{"formula": "orthorhombic Nb6Mo5Cu", "sg": "#71", "case": "(001)-oriented surface, 20.2 Å slab", "xc": "GGA-PBEsol", "work function Φ [eV]": 4.81}
{"formula": "tetragonal ordered MgZr0.5Ti0.5", "sg": "#99", "case": "(110)-oriented surface, 10.5 Å slab", "xc": "LDA", "work function Φ [eV]": 3.72}
{"formula": "tetragonal VNi2Ga", "sg": "#123", "case": "(110)-oriented surface, 5.6 Å slab", "xc": "GAM", "work function Φ [eV]": 4.31}
{"formula": "tetragonal YZrBi", "sg": "#139", "case": "(100)-oriented surface, 8.5 Å slab", "xc": "mBEEF", "work function Φ [eV]": 3.74}